First-principles data

Mo6Cr7 (R-3m), (10-11) surface, 12.3 Å film by SevenNet-0 (machine-learned potential) → surface formation energy 2.71 J/m2